## amorphous InGaZnO4 (a-InGaZnO4), O atom (of a hydroxyl; neighbours Zn at 2.04 Å (which has 4 O), In at 2.10 Å (4 O); H at 0.992 Å; 0.99 Å from the defect) at interstitial H (charge -1; as a hydroxyl; nearest metals Zn at 2.6 Å, Ga at 2.7 Å, In at 2.7 Å, Zn at 2.8 Å and Ga at 2.8 Å)
HSE06 on r²SCAN geometries results
remark: such values missed their lab check; a learned potential made the glass; metals trap two of the electrons, and in HSE06 such forms are almost never as stable as charge +1
NQCC C_Q for ¹⁷O: 6.57 MHz
EFG asymmetry parameter η: 0.56